DFT results

| formula | symmetry | method | elastic constant (C11) [GPa] | elastic constant (C12) [GPa] | elastic constant (C13) [GPa] | elastic constant (C33) [GPa] | elastic constant (C44) [GPa] |
|---|---|---|---|---|---|---|---|
| Hf4AlC2O | P-6m2 | r2SCAN | 359 | 73.1 | 93.7 | 324 | 96.5 |